DFT results

We ran r²SCAN on a neutral manganese vacancy in brownmillerite GaMnSr2O5 (36-site supercell) and found that its mean outward shift of the defect site's first shell of neighbours is 0.169 Å and its largest shift of a host atom is 0.454 Å.

We ran GGA-PBEsol on Pd6Sc3InLuY in Imm2, No. 44 and found that its volume is 18.2 Å³/atom.

When a (010) slab of ScY2N3 in Immm, No. 71 (4.8 Å thick) is calculated with r²SCAN+SOC, the electron affinity is 2.07 eV.

When a calcium-for-lanthanum substitution (8-fold site) in Bi3CuLa5 in P63/mcm, No. 193 (1 out of 20) is calculated with GGA-PBEsol, the density of states within about 0.4 eV of the Fermi level is 1.038 states/eV per atom.

When GaAl2As3 in Pmn21 is calculated with LDA, the mean electron mass is 0.08 m_e.

We ran WC on a cadmium-for-tin substitution in SnCa2O4 in Pbam, No. 55 (1 out of 4) (remark: doubtful: it includes the strain energy of another functional's geometry) and found that its substitution energy is 4.68 eV.

When a sheet of Tl2ZrBr6 in R-3 (1 layer) is calculated with HSE, the calculated band gap is 3.68 eV.

We ran MACE-MPA-0 (machine-learned potential) on a neutral titanium vacancy in CoFeTi2Sb2 in I-42d, No. 122 (24-atom supercell, referenced to the pure elements) and found that its defect formation energy is 3.31 eV.

When a (001) slab of TiPSe in Immm, No. 71 (12.0 Å thick) is calculated with HSE, the work function is 5.26 eV.

We ran LDA on a freestanding sheet of CaO4Cl2 in Ccce, No. 68 (number of layers: 1) and found that its ionization energy is 4.93 eV.

We ran LDA on the (100) surface of SrS3 in P-421m (16.6 Å film) and found that its ionization energy is 5.37 eV.

When HfScZr6Sb4P4 in Cm is calculated with BEEF-vdW, the calculated band gap is 0.00 eV.

We ran HSE06+D3(BJ) on a phosphorus-for-tellurium substitution (site 1 of 3) in Al4Ga4Te3Se5 in P3m1, No. 156 (1 out of 9) (remark: doubtful) and found that its net spin moment of the cell is 0.500 μB and its largest spin moment on one atom is 0.139 μB.

When a (001) slab of Cu6NiPt5 in Immm, No. 71 (5.7 Å thick) is calculated with GGA-PBEsol, the net moment is 0.09 μB/atom.

We ran r²SCAN-L on Y6AsPSb4 in Cmmm, No. 65 and found that its density of states within about 0.4 eV of the Fermi level is 0.111 states/eV per atom.

We ran r²SCAN on a rhodium-for-titanium substitution in geikielite (TiMgO3) (1 out of 8) and found that its net spin moment of the cell is 1 μB and its largest spin moment on one atom is 0.561 μB.

We ran GGA-PBEsol on a fluorine-for-oxygen substitution (next to 2 Cd, 2 Mg and 2 Zn) in Zn2CdMgO4 in Cmmm, No. 65 (1 out of 16) and found that its substitution energy is -0.11 eV.

We ran r²SCAN+rVV10 on a magnesium-for-hafnium substitution in HfSe3 in P21/m, No. 11 (12.5% Mg doping) and found that its lattice constant a is 5.429 Å, its lattice constant b is 3.689 Å, its lattice constant c is 9.552 Å and its change in volume per atom is 0.407 %.

We ran HSE on a (100) slab of Ag2GeS3 in Imm2, No. 44 (7.6 Å thick) and found that its electron affinity is 3.95 eV.

When a film, in (001) orientation, of WZrSi (roughly 8 angstroms thick, using the ordered phase's crystallographic axes) is calculated with r²SCAN, the density of states within about 0.2 eV of the Fermi level is 0.676 states/eV per atom.

When an indium-for-tin substitution in SnHf5Sb2 in C2/c, No. 15 (1 out of 4) is calculated with MS-PBEl (remark: doubtful: it includes the strain energy of another functional's geometry), the substitution energy is 0.27 eV.

When a neutral rhodium vacancy (4-fold site) in GaRh3Y2Ge4 in P-4m2, No. 115 (30-atom supercell, referenced to the pure elements) is calculated with HSE (remark: doubtful: it includes the strain energy of another functional's geometry), the defect formation energy is 1.77 eV.

We ran vdW-DF3-opt2 on the (001) surface of PtCu2 in I41/amd (22.3 Å film) and found that its density of states within about 0.2 eV of the Fermi level is 0.492 states/eV per atom.

We ran r²SCAN on Ga2ZnY3 in P4/mmm, No. 123 and found that its energy of formation is -0.59 eV/atom.

We ran r²SCAN+D4 on a freestanding sheet of Bi2BaF12 in P-1, No. 2 (number of layers: 1) and found that its cleavage energy is 0.26 J/m2.

When CuPt4Ca2Si3 in P-4m2, No. 115 is calculated with TM, the density of states within about 0.4 eV of the Fermi level is 0.519 states/eV per atom.

We ran PBEsol+D3(BJ) on a (101) slab of ZnMgSr in P4/nmm, No. 129 (7.9 Å thick) and found that its density of states within about 0.2 eV of the Fermi level is 0.780 states/eV per atom.

We ran SevenNet-0 (machine-learned potential) on CoFe5 in P-1, No. 2 and found that its bulk modulus is 135 GPa.

When a neutral Mg-on-P antisite in a sheet of CaMgP2Se6 (30-atom cell) is calculated with LDA (remark: doubtful: the moment doesn't fit the electron count, so bands are partly filled on this k-mesh), the net spin moment of the cell is 1.499 μB and the largest spin moment on one atom is 0.121 μB.

We ran r²SCAN+SOC on Y substituting for Ca in CaPd2Ga3 in P6/mmm (1 in 6) and found that its density of states within about 0.4 eV of the Fermi level is 0.404 states/eV per atom.

We ran MACE-MPA-0 (machine-learned potential) on PbCdKCsO4 in P2/m, No. 10 and found that its bulk modulus is 68 GPa.

We ran HSEsol+SOC on a film, in (111) orientation, of Ti3Te (≈7 Å thick, Ti → Sn substitution at the outermost Ti sites) and found that its calculated band gap is 0.00 eV.